First-principles data

tetragonal Ag₆SiSO₈ (space group I4₁/amd, #141), niobium-on-silver substitution (NbAg) (5-fold site), 1/12 substitution
functional: r²SCAN+D3(BJ)
remark: doubtful
substitutional energy: -1.85 eV

tetragonal Mg₄CsP₂As (space group P4/mmm, #123), germanium-on-arsenic substitution (GeAs), 1/4 substitution
functional: r2SCAN meta-GGA
substitutional energy: 2.15 eV

rhombohedral CaMgTi₂O₆ (calcium magnesium titanium oxide) (space group R3, #146), gallium-on-magnesium substitution (GaMg), 1/4 substitution
functional: HSE06 hybrid DFT
substitutional energy: 4.02 eV

Ti6NO (space group R-3), F substituting for O, 1 in 4
functional: SevenNet-l3i5 (machine-learned potential)
substitutional energy: 1.18 eV

orthorhombic TiCl₂ (titanium chloride) (space group Fmm2, #42), zirconium-on-titanium substitution (ZrTi), 1/12 substitution
functional: r²SCAN+D3(BJ)
substitutional energy: -0.47 eV

ZrCo3Si2 (space group P6/mmm), Sn substituting for Si, 1 in 12
functional: PET-OMAD-S (machine-learned potential)
substitutional energy: 2.72 eV

BaIrGe (space group P213), Ca substituting for Ba, 1 in 8
functional: DFT (PBEsol)
substitutional energy: 0.06 eV

PdNi2Si3 (space group P4mm), Al substituting for Si (site 1 of 6), 1 in 24
functional: r2SCAN meta-GGA
substitutional energy: -0.89 eV

tetragonal B₅N₂P₂As (space group I4̄m2, #119), silicon-on-boron substitution (SiB) (next to 2 N), 1/25 substitution
functional: r2SCAN meta-GGA
substitutional energy: 1.51 eV

tetragonal intermetallic HfCo₂Al₅ (space group I4/mmm, #139), gold-on-cobalt substitution (AuCo), 1/8 substitution
functional: DFT-LDA
remark: doubtful: it includes the strain energy of another functional's geometry
substitutional energy: 0.83 eV

SbTaO4 (space group Pnna), Mo substituting for Ta, 1 in 8
functional: DFT (PBEsol)
substitutional energy: 3.71 eV

cubic Hf₄O (hafnium oxide) (space group Pm3̄m, #221), titanium-on-hafnium substitution (TiHf) (14-fold site), 1/32 substitution
functional: DFT (PBEsol)
substitutional energy: 0.07 eV

orthorhombic Al₂Ga₃B₃P₈ (space group P222, #16), silicon-on-gallium substitution (SiGa) (site 2 of 2), 1/6 substitution
functional: r2SCAN meta-GGA
remark: doubtful
substitutional energy: 1.26 eV

triclinic Pb₇S₂Se₃Te₂ (space group P1̄, #2), bismuth-on-selenium substitution (BiSe) (site 1 of 2), 1/6 substitution
functional: DFT-LDA
substitutional energy: 1.75 eV

tetragonal intermetallic BaMg₂AuAg (space group I4mm, #107), strontium-on-barium substitution (SrBa), 1/5 substitution
functional: HSE06 hybrid DFT
substitutional energy: 0.01 eV

orthorhombic Zn₃Cd₂S₂Se₃ (space group Imm2, #44), antimony-on-zinc substitution (SbZn) (next to 2 S and 2 Se), 1/9 substitution
functional: PET-OMat-S (machine-learned potential)
substitutional energy: 2.54 eV